## In₄GaP₃Sb₂ (F222), bismuth substituting for antimony (Bi_Sb), sublattice concentration 1/6
r²SCAN+SOC results
calculated gap between filled and empty levels: 0.000 eV

## Cu2HgSnS4 (I-42m), Si substituting for S, 25% Si
HSE06 results
calculated gap between filled and empty levels: 0.000 eV

## Cd4Hg2S3Se3 (Pmm2), I substituting for Se (site 1 of 3), 1 in 6
LDA results
calculated gap between filled and empty levels: 0.000 eV

## In4Al2P5Sb (P1), Sn substituting for P (site 4 of 5), 1 in 10
HSE06 results
calculated gap between filled and empty levels: 0.000 eV